Calculated properties

r2SCAN+rVV10 predicts that a surface O atom (bonded to 2 Al, and to Hf of the adsorbate; 0.1 Å above the adsorbate-free surface's top heavy atom) beside the adsorbed product of the step HfCl4 → HfCl3* + Cl* on bare (0001) surface of α-Al2O3 (adsorbate coverage of 0.73 per nm²) (remark: the product may have lower forms) has a smallest bonded O–Al distance of 1.78 angstrom, an O-Al bond length (max) of 1.85 angstrom and an O(surface)-Hf(adsorbate) bond distance of 2.20 angstrom.